DFT results

- ZnMgC3 in P2/m, 1 + 1 superlattice: r²SCAN mean separation ⟨d⟩ between magnesium and its 6 closest neighbors 2.343 Å, mean separation ⟨d⟩ between zinc and its 6 closest neighbors 2.312 Å
- stannite CdCu2GeSe4 in I-42m: HSE formation energy -0.47 eV per atom
- Ag2B in P6_3/mmc: vdW-DF3-opt1 volume 13.9 Å^3/atom
- ScInN2 in Cmmm, 1 + 1 superlattice: r²SCAN median ħω of optical transitions 6.012 eV